DFT results

crystal & case & method & remark & log10 γ (reaction probability per gas-phase collision with the surface, no blocking by the layer, 300 °C) \\
\hline
elementary step CH3OH* → CH3O* + H* on CO-covered Ir(211) with 9.1 preadsorbed CO per nm² & in-plane cell area 1.09 nm² & harmonic transition-state theory on r²SCAN+rVV10//rev-vdW-DF2 & the same calculation in rev-vdW-DF2 missed its lab check on clean surfaces' barriers; any barrier to entering the layer is left out & -2.9 \\
the reaction RhF6* → RhF5* + F* on Rh(111) precovered with 9.9 H per nm² & 1.01 nm² cell & harmonic transition-state theory on optB88-vdW//rev-vdW-DF2 & the same calculation in rev-vdW-DF2 missed its lab check on clean surfaces' barriers; any barrier to entering the layer is left out; may be too fast, as any rise to the separated fragments isn't counted & 0.0 \\